DFT results

## 4-layer stack of InSe in AbbA BccB CaaC AbbA stacking, stacking read from the bottom up, capitals denote anions, electrostatically doped in a symmetric double-gate geometry, carrier temperature 300 K, ions clamped
rev-vdW-DF2 with spin-orbit coupling results
remark: not checked against measurements
carrier density in layer 1 from the bottom normalized to the total of 0.3×10¹³ electrons/cm²: 0.22
carrier density in layer 2 from the bottom normalized to the total of 0.3×10¹³ electrons/cm²: 0.26
carrier density in layer 3 from the bottom normalized to the total of 0.3×10¹³ electrons/cm²: 0.27
carrier density in layer 4 from the bottom normalized to the total of 0.3×10¹³ electrons/cm²: 0.25
carrier density in layer 1 from the bottom normalized to the total of 1×10¹³ electrons/cm²: 0.22
carrier density in layer 2 from the bottom normalized to the total of 1×10¹³ electrons/cm²: 0.26